Simulation summary

| Crystal | Symmetry | Functional | Density of states within about 0.4 eV of the Fermi energy [states/eV per atom] |
|---|---|---|---|
| ScB2C | Pmma | r²SCAN+rVV10 | 0.244 |